Calculated properties

| Formula | Space group | Case | Functional | Remark | Result | expt. |
|---|---|---|---|---|---|---|
| GeSSe | P2/m | 2D form, number of layers: 1 | PBE+D3(BJ) | - | calculated energy band gap 0.00 eV | - |
| InGaSe$_2$ | P3m1 | - | PBE+D3(BJ) | - | calculated largest eigenvalue gap in the neighborhood of the Fermi level 0.354 eV; calculated E$_{gap}$ (HOMO-LUMO) 0.354 eV | - |
| CdMg$_5$Te$_6$ | C2 | $\mathrm{Al_{Mg}}$ (site 3 of 3), 1 of 15 replaced | PET-OMAD-S (machine-learned potential) | - | substitutional energy 1.11 eV | - |
| TiMo$_7$ | Cmmm | - | r2SCAN | - | lattice constant a 6.306 Å; unit-cell parameter b 8.891 Å; c lattice constant 4.464 Å | - |
| Mg$_3$PAs | Cmme | - | PBE | - | cell volume per atom 23.3 Å^3/atom | - |
| CsCNS | - | slab cut parallel to the (100) plane, slab thickness of about 8 Å | RPBE+D3 | - | E$_{vac}$ − E$_{VBM}$ 5.36 eV | - |
| AgAl3 | C2/m | (100) surface, 9.6 Å film | PBE | - | E$_{vac}$ − E$_F$ 4.05 eV | - |
| MnFe$_6$ | C2/m | - | PBEsol | doubtful | lattice constant a 8.037 Å; unit-cell parameter b 2.423 Å; c lattice constant 7.272 Å; ρ 9.191 g/cc; mean nearest-neighbour distance 2.413 Å; β (conventional cell) 95.76 ° | - |
| Cd5Se2Te3 | I-4m2 | (100) surface, 6.7 Å film | PBEsol+D3 | - | calculated minimum direct energy gap 1.405 eV | - |
| CeMn2Ge2 | I4/mmm | - | PBEsol | - | cell volume per atom 16.5 Å^3/atom | - |
| ferroelectric LiNbO$_3$ (11$\bar{2}$0) | R3c | 10.3 Å thick film | SevenNet-l3i5 (machine-learned potential) | - | surface energy 0.91 J/m^2 | - |
| WTeMo$_2$O$_{12}$ | Cm | - | HSE06 | - | calculated energy band gap 2.06 eV | - |
| Si2CGe | P3m1 | - | PBE | - | density of states within about 0.2 eV of the Fermi energy 0.236 states/eV per atom; avg. Fermi velocity v$_F$ 4.896 10⁵ m/s | - |
| TiWRh$_2$ (110) | P4/mmm | 9.8 Å thick film | PBE | - | E$_{vac}$ − E$_F$ 4.24 eV | - |
| rock-salt ScN | Fm-3m | - | PBEsol | - | formation enthalpy -2.09 eV per atom | formation enthalpy -1.47 eV/atom (298 K) |
| HfSnSeS3 | - | sheet | PBE | - | formation enthalpy -0.88 eV per atom | - |
| Cd$_2$Zn$_8$TeS$_5$Se$_4$ | Pm | - | LDA | - | formation enthalpy -0.68 eV per atom | - |
| In$_2$GaPAs$_2$ | P3m1 | - | PBE | - | lattice constant a 4.219 Å; c lattice constant 10.35 Å | - |
| TiSiGe | P2/c | - | revPBE | - | density of states within about 0.4 eV of the Fermi energy 0.351 states/eV per atom | - |
| Cd$_2$SeTe (100) | P4/nmm | 8.3 Å thick film | WC | - | electron affinity (EA) 3.88 eV | - |
| LuLa | P$\bar{6}$m2 | - | PET-OMat-S (machine-learned potential) | - | single-crystal elastic constant C44 19.11 GPa; VRH Poisson's ratio 0.255; polycrystalline longitudinal elastic wave velocity v$_l$ 2.758 km/s; transverse sound velocity v$_t$ of the polycrystalline aggregate 1.582 km/s; θ$_D$^el 162.4 K | - |
| Si2SnGe | Pmm2 | neutral H interstitial, 24-atom cell, from the pure elements | PET-OMAD-S (machine-learned potential) | - | ΔE$_f$ 0.82 eV | - |
| InTiF4 | P-43m | (110) surface, 7.3 Å film | PBE | doubtful: the cells may differ in a second way, such as a distortion that only some of them made, so their differences needn't come from the stated change | E$_{vac}$ − E$_{VBM}$ 3.07 eV | - |
| ScGa$_2$AlO$_6$ | Cm | $\mathrm{V_{O}}^{×}$ (next to 1 Ga and 2 Sc), 30-atom supercell, referenced to the pure elements | r2SCAN | doubtful: it includes the strain energy of another functional's geometry | ΔE$_f$ 5.17 eV | - |
| CuPt-ordered InGaSb2 | R3m | (11-20) surface, 4.5 Å film | HSE06 | - | electron affinity (EA) 3.61 eV | - |
| ZrPCl | P3m1 | $\mathrm{Zr_{i}}^{×}$, referenced to the elemental phases, 27 atoms per supercell, biaxial ε$_∥$ = +0.8% in (0001) | SevenNet-l3i5 (machine-learned potential) | doubtful: it includes the strain energy of another functional's geometry | ΔE$_f$ -2.19 eV | - |
| MgZnCd$_2$O$_4$ | Amm2 | - | SevenNet-l3i5 (machine-learned potential) | - | formation enthalpy -1.49 eV per atom | - |
| TaNbO$_5$ | Pm | $\mathrm{V_{O}}^{×}$ (next to 2 Ta), biaxially strained by +1% in the (001) plane (ordered-cell indices), supercell of 28 atoms, chemical potentials of the pure elements | PBEsol | - | ΔE$_f$ 5.33 eV | - |
| ThPb | - | (11-20) film, about 9 Å thick, with Ge for the outermost Pb | PBEsol | - | E$_{vac}$ − E$_F$ 3.15 eV | - |
| Hf4Nb2CN5 | P3m1 | - | PBEsol | - | density of states within about 0.4 eV of the Fermi energy 0.299 states/eV per atom | - |
| Pd | Fm-3m | - | LDA | doubtful | density of states within about 0.4 eV of the Fermi energy 1.676 states/eV per atom | - |
| PdIr$_3$Co$_6$ | Pm | - | RPBE | - | calculated energy band gap 0.00 eV | - |